{"compound": "fcc Au(111) slab", "system": "thickness t = 9.4 Å", "method": "r²SCAN+D3(BJ)", "vacuum work function [eV]": 5.18, "lab value": "work function = 5.3 eV (single crystal, (111) face)"}
{"compound": "TaIn2SbO8", "space_group": "Cm, No. 8", "method": "PBEsol", "average distance between In and its 6 nearest neighbours [angstrom]": 2.288}
{"compound": "TiO2(B)", "space_group": "C2/m, No. 12", "system": "(100) face, thickness t = 11.8 Å", "method": "rev-vdW-DF2", "VBM depth below vacuum [eV]": 7.75, "lab value": "TiO2 (phase not stated): ionisation energy = 7.3 eV"}
{"compound": "SnAl2Zn3O8", "space_group": "Cm, No. 8", "method": "r2SCAN", "a [angstrom]": 17.16, "b lattice parameter [angstrom]": 3.188, "lattice parameter c [angstrom]": 5.505}
{"compound": "Bi2Li9Sb", "space_group": "Immm, No. 71", "method": "PBEsol", "remark": "doubtful", "electron band mass [mₑ]": 0.36}
{"compound": "MnCd2S3", "space_group": "Imm2, No. 44", "method": "PBE", "magnetic moment [μB per atom]": 0.83}
{"compound": "ZrO2(100) slab", "space_group": "Pca21, No. 29", "system": "thickness t = 13.3 Å", "method": "PBEsol", "VBM depth below vacuum [eV]": 7.24}
{"compound": "L11 CoPt(11-20) slab", "system": "thickness t = 4.1 Å", "method": "PBE", "vacuum work function [eV]": 4.96}
{"compound": "ZnHgMg2Se4(010) slab", "space_group": "Cm, No. 8", "system": "thickness t = 4.2 Å", "method": "PBEsol", "nearest-neighbor distance averaged over all atoms [angstrom]": 2.448, "vertical distance between the film's topmost and bottommost nuclei [angstrom]": 2.908, "minimum nearest-neighbour distance [angstrom]": 2.361}
{"compound": "GeCSi6", "space_group": "Cm", "method": "PBE", "mean atomic volume [Å³ per atom]": 18.2}
{"compound": "Pt2GeSi", "space_group": "Pmc21, No. 26", "method": "LDA", "average DOS within approximately ±0.2 eV of the Fermi level [states/eV per atom]": 0.235}
{"compound": "TiO", "space_group": "Pm-3m", "system": "N substituting for O, 1 in 12", "method": "r2SCAN", "average DOS within approximately ±0.4 eV of the Fermi level [states/eV per atom]": 0.651}